Calculated properties

compound; space group; system; theory; remark; result
stack of two oppositely oriented PtS2 monolayers halfway between the AbC AcB and AbC BaC arrangements; -; sites labeled bottom to top, uppercase for anions, carriers induced equally by top and bottom gates, Fermi-Dirac occupations at 300 K, frozen geometry; LDA; not checked against measurements; "electronic free energy relative to AbC AcB stacking with 3×10¹³ holes per cm² 31.09 meV per unit cell; electronic free energy relative to AbC AcB stacking with 1×10¹³ holes per cm² 30.48 meV per unit cell; electronic free energy relative to AbC AcB stacking with 0.3×10¹³ holes per cm² 30.20 meV per unit cell; electronic free energy relative to AbC AcB stacking with no carriers 30.07 meV per unit cell; electronic free energy relative to AbC AcB stacking with 0.3×10¹³ electrons per cm² 29.91 meV per unit cell; electronic free energy relative to AbC AcB stacking with 1×10¹³ electrons per cm² 29.53 meV per unit cell"
alpha-quartz SiO2; P3221; C on Si's site next to Hf on Si's site, charge +1, C1 symmetry, local vibrational mode: the highest of 2, mainly a stretch of O-C; RPBE at r²SCAN's lattice; its lab check passed, but had no case like this; harm. freq. 1539 cm⁻¹
[CoCl(OH)(H2O)4]⁺(aq); -; octahedral, S = 0; B3LYP-D4/C-PCM with no outer waters; "a closed shell was kept, though an open one is lower; a species may have a lower form"; "bond distance d(O–H) for the H with the most positive atomic charge 0.974 angstrom; zero-point vibrational energy (ZPVE) 310.0 kJ mol⁻¹; co-ordination number of the cobalt centre 6"
gaseous Co(CO)3; -; name: tricarbonylcobalt; ωB97M-V//ωB97X-D3(BJ); -; vertical ionisation energy (VIE) 7.68 eV